orthorhombic Al2In2As3Sb (Pmm2) | LDA | computed band gap: 0.18 eV
CuSnTe2 (R-3m) | PBEsol | Debye temperature from elastic constants: 217.9 K
trigonal TiP2O6F2 (P-3m1) | optB88-vdW (remark: doubtful: it relaxed to a cell whose proportions differ from the given one's by over 8%; without LO-TO splitting) | top zone-centre optical mode: 1115 cm^-1
tetragonal Cs2TeCl4I2 (I4/m) | SevenNet-0+D3(BJ) (machine-learned potential) (remark: doubtful: it relaxed to a cell whose proportions differ from the given one's by over 8%; without LO-TO splitting) | top zone-centre optical mode: 249 cm^-1
rhombohedral ZnCdO2 (R3m) | PET-OMat-S (machine-learned potential) | directionally averaged lattice thermal conductivity κ_L at 300 K: 7.782 W m⁻¹ K⁻¹ | κ_lat ⊥ c at 300 K: 9.400 W m⁻¹ K⁻¹ | c-axis κ_lat at 300 K: 4.545 W m⁻¹ K⁻¹ | directionally averaged lattice thermal conductivity at 300 K without isotope scattering: 8.024 W m⁻¹ K⁻¹
LaRu2Si2N (I4/mmm) | SevenNet-l3i5 (machine-learned potential) | lowest zone-center optical phonon frequency (negative if imaginary): -98.58 cm^-1
tetragonal AuRbH3 (I4/mmm) | PBEsol | formation energy from the elements: -0.22 eV/atom
orthorhombic Al2CuIrAg2 (F222) | LDA | DOS within ~0.2 eV of E_F: 0.285 states/eV per atom
trigonal Sn2Au2MgSr (P-3m1), keeping the SrMgAu2Ga2 lattice | HSE06 (remark: without LO-TO splitting) | top zone-centre optical mode: 227 cm^-1
La4AsPBr4 (C2/m) | vdW-DF3-opt1 | DOS within ~0.2 eV of E_F: 0.333 states/eV per atom
tetragonal SnCdS2 (P4/mmm) | HSE06 | DOS within ~0.2 eV of E_F: 0.128 states/eV per atom
hexagonal Rh5Mg (P-62m), keeping the MgCu5 lattice | r²SCAN | mean NN distance: 2.586 Å | mean bond length between the Rh site and its 12 nearest neighbours: 2.603 Å